{"formula": "W2AlC", "sg": "P63/mmc, #194", "case": "-0.75% biaxial strain in the (10-10) plane", "xc": "r2SCAN", "average volume per atom [Å³/atom]": 13.1}